First-principles data

At the BEEF-vdW level, OsIr3PtBe3 (P4mm) shows a net magnetization of 0.00 μB/atom.